1. gaseous YCl2(OiPr), name: dichloro(isopropoxo)yttrium: CCSD(T)//ωB97X-D3(BJ) (remark: not checked against measurements) vertical ionization potential 10.43 eV, adiabatic ionization energy 9.60 eV, vertical EA 0.94 eV, adiabatic electron affinity 1.14 eV, negative-ion vertical detachment energy 1.35 eV